First-principles data

Task: estimate the DFT (r2SCAN) result for Nb3HfCN3 [No. 107].
Answer: V/N 11.1 Å3/atom

Q: What does r2SCAN+D3(BJ) give for In2SnS [No. 122]?
A: The enthalpy of formation is -0.32 eV/atom.

Q: What does DFT-PBEsol give for Ti3Co2Ir3 [No. 189] (remark: doubtful)?
A: The density of states within about 0.2 eV of the Fermi energy is 0.936 states/eV per atom.

Q: What does DFT (r2SCAN) give for Mg2Ge2P3N [No. 5] (remark: doubtful)?
A: The hole eff. mass (directional harmonic avg.) is 0.939 m_0.

Q: What does PET-OMat-S (machine-learned potential) give for Ta3NbW2Zn2 [I4mm]?
A: The Voigt–Reuss–Hill shear modulus is 83.79 GPa, the modulus of elasticity (Hill average) is 218.6 GPa, the largest normal-mode wavenumber at the simulation cell's Brillouin-zone center is 221.7 cm⁻¹, the energy of mixing ΔE_mix (reference states: Nb2WZn and Ta2WZn, both in space group P4/mmm) is 0.245 meV per atom, the Hill-averaged Poisson ratio is 0.304 and the polycrystalline P-wave velocity is 4.600 km/s.

Task: estimate the DFT-PBEsol result for MgCd2BeSe4 [No. 6].
Answer: softest optical mode frequency at q = 0 (negative if unstable) 28.79 cm⁻¹

Q: What does SevenNet-0 (machine-learned potential) give for Ag2HgGeS3Te [Cm] (+3% biaxial strain in the (001) plane)?
A: The V/N is 26.4 Å3/atom.

Q: What does DFT (r2SCAN) give for KNaTeBrCl5 [No. 1]?
A: The enthalpy of formation is -1.35 eV/atom.

Q: What does DFT-PBEsol give for GeSi9 [No. 82]?
A: The bulk modulus B is 91 GPa.

Q: What does DFT (r2SCAN) give for InGa4Al2P7 [No. 160]?
A: The softest optical mode frequency at q = 0 (negative if unstable) is 43.67 cm⁻¹, the isotropic average of the lattice thermal conductivity tensor at 300 K is 35.73 W m-1 K-1, the phonon thermal conductivity perpendicular to the c-axis at 300 K is 42.30 W m-1 K-1 and the average κ_L at 300 K (isotopically pure) is 36.71 W m-1 K-1.

Task: estimate the hybrid DFT (HSE06) result for Ga3AlBAs5 [Imm2].
Answer: computed energy band gap 1.28 eV

Q: What does SevenNet-0 (machine-learned potential) give for GaAl6N4As3 [No. 160] (remark: doubtful: it relaxed to a cell whose proportions differ from the given one's by over 8%; without LO-TO splitting)?
A: The highest Γ-point phonon frequency is 596 cm⁻¹.

Task: estimate the optPBE-vdW result for ZnHg4SSeTe3 [No. 8].
Answer: V/N 32.2 Å3/atom

Task: estimate the SOGGA result for ZrPtIn [P-62m].
Answer: V/N 19.0 Å3/atom

Q: What does DFT (LDA) give for TiNiGe [Pnma]?
A: The enthalpy of formation is -0.77 eV/atom.

Q: What does B1WC give for Y3Ag3ZrTe8 [No. 166]?
A: The computed smallest direct gap is 1.320 eV.